| Formula | System | Functional | Remark | Result |
|---|---|---|---|---|
| Ga vacancy (V_Ga) near the Al2O3/Ga-terminated GaAs(001) interface | 9.0 Å into the GaAs from interface 2, the lower cation-terminated (001) face of GaAs against Al2O3, at a site bonded to 4 As | r2SCAN | one site in one model; the defect moves or rebonds away from this site; not converged with the cell's size; the same calculation in HSE06 missed its lab check | ε(+1/-2) − E_VBM, GaAs 0.17 eV |
| As-vacancy defect near the interface of pseudomorphically strained In0.5Ga0.5P on GaAs(001) | 4.9 Å from the interface 1 plane, in GaAs, coordinated to 4 Ga | HSE06 | one site in one model; the defect moves or rebonds away from this site; not converged with the cell's size; this method missed its lab check | ε(-1/-3) − E_VBM, GaAs 0.94 eV; trap depth below the GaAs conduction band edge, -1/-3 transition 0.31 eV; ε(-1/-3) − E_VBM, In0.5Ga0.5P 1.30 eV; trap depth below the In0.5Ga0.5P conduction band edge, -1/-3 transition 0.46 eV |
| vacant O site near the boundary between HfO2 and GaAs(110) | 4.2 Å from the upper (110) face of GaAs, interface 1, into amorphous HfO2, 4 Hf bonded | r2SCAN | one site in one model; one charge is only metastable; the glass itself may hold the carrier; the defect moves or rebonds away from this site; includes a wider rearrangement of the stack; a lower structure may be missing; the same calculation in HSE06 missed its lab check | ε(+2/0) − E_VBM, GaAs 1.19 eV |